wurtzite Al$_{0.67}$Sc$_{0.33}$N with 8.33% B on the cation sublattice, (0001) film at -3% biaxial strain, one quasi-random Al28Sc16B4N48 cell | r²SCAN+rVV10 (remark: not checked against measurements) | piezoelectrically stiffened longitudinal sound velocity along the c axis 8.81 km/s
wurtzite GaN with compensating vacancies on 2.08% of the cation sites and compensating vacancies on 2.08% of the N sites, stress-free, Ga47N47 cell | r²SCAN (remark: not checked against measurements) | piezoelectrically stiffened longitudinal sound velocity along the c axis 7.84 km/s
wurtzite Al$_{0.83}$Sc$_{0.17}$N with 2.08% Y on the cation sublattice, stress-free, one quasi-random Al39Sc8YN48 cell | GGA-PBEsol | piezoelectrically stiffened longitudinal sound velocity along the c axis 9.34 km/s
wurtzite AlN with 8.33% Y on the cation sublattice, (0001) film at +3% biaxial strain, one quasi-random Al44Y4N48 cell | LDA (remark: not checked against measurements) | piezoelectrically stiffened longitudinal sound velocity along the c axis 9.37 km/s